Compound; Space group; Case; Functional; r2SCAN-BTE phonon thermal conductivity at room temperature, maximised over all directions [W/mK]; Isotopically pure average lattice thermal conductivity at room temperature (r2SCAN, BTE) [W/mK]; Four-phonon scattering fraction for heat-carrying modes at room temperature from the Boltzmann transport equation with r2SCAN [%]; Λ50 at room temperature (phonon BTE, r2SCAN) [nm]; κph,a (300 K, r2SCAN BTE) [W/mK]; r2SCAN lattice thermal conductivity κL in the b direction at room temperature from the phonon Boltzmann equation [W/mK]
ZrGe2O6; P-31m; temperature: 300, grain: 1; r²SCAN; 17.74; 17.55; 2.4; 53.9; 17.74; 17.74